DFT results

otherwise bare IrO<sub>2</sub>(110) slab with adsorbed ethanethiol, coverage 0.83 per nm², intact; vdW-DF2 (remark: the thin slab distorts; at best metastable, as a reacted form is lower in r2SCAN+rVV10); shortest bond from adsorbate S to surface Ir: 2.40 Å